Computed values

crystal & symmetry & theory & remark & result \\
\hline
hexagonal CuHf4C2S & P-6m2 & DFT-r2SCAN & - & cohesive energy including spin-orbit coupling 6.74 eV atom⁻¹ \\
tetragonal ZnPdYGe2 & I-4m2 & DFT-r2SCAN & - & principal component of the electric field gradient at the zinc site -1.14 ×10²¹ V/m²; EFG asymmetry parameter η at the Zn site 0.00; magnitude of e²qQ/h at the Zn site 3.35 MHz; max. NQR freq. (Zn) 1.00 MHz; principal component of the electric field gradient at the germanium site 5.85 ×10²¹ V/m²; EFG asymmetry parameter η at the Ge site 0.31 \\
hexagonal BiK3 & P6_3/mmc & r²SCAN+SOC & - & spin splitting of the valence band 0.00 meV; valence-band linear Rashba/Dresselhaus spin-splitting coefficient 0.00 eV Å; spin-orbit-induced spin splitting in the conduction band 0.00 meV; spin-splitting parameter α of the conduction band 0.00 eV Å \\
Ti3Co2Sn3 & P-62m & DFT-r2SCAN & - & bulk resistivity times mean free path along the axis where the product is largest 26.3 ×10⁻¹⁶ Ω m² \\
monoclinic PdNi3Co & P2_1/m & DFT-r2SCAN & - & mean atomic volume 11.6 Å3/atom \\
ScMn6Sn6 & P6/mmm & DFT-r2SCAN & - & Bader partial charge averaged over Sc sites 1.49 e; Bader partial charge averaged over Mn sites 0.25 e; Bader partial charge averaged over Sn sites -0.50 e \\
Co2HfGa & Fm-3m & DFT-r2SCAN & metallic, and in good metals electrons carry most of the heat & K/G 1.73; P-wave velocity VP 5.11 km s⁻¹; transverse acoustic velocity 2.92 km s⁻¹; average acoustic velocity 3.25 km s⁻¹; TD 405 K; κL,min 1.1 W/m-K \\
rhombohedral Ir3RhCo2 & R-3m & DFT-r2SCAN & - & computed SOC-corrected band gap 0.00 eV \\